Calculated properties

When CdZn3Sn2O8 (Imm2) is calculated with MACE-MPA-0 (machine-learned potential), the lowest ω_opt(Γ) (< 0 if imaginary) is 73.88 cm^-1.
When TaRu3 (Pm-3m, #221) is calculated with DFT-PBE, the lowest ω_opt(Γ) (< 0 if imaginary) is 116.4 cm^-1.